DFT results

According to rev-vdW-DF2, a (001) slab of WRu2 (space group I41/amd) (t_film = 17.6 Å) has an electronic density of states near the Fermi level (within about 0.2 eV) of 0.859 states/eV per atom. According to mTASK, magnesium metagermanate (MgGeO3) (space group P21/m) (remark: doubtful) has a hole eff. mass (directional harmonic avg.) of 2.766 m₀.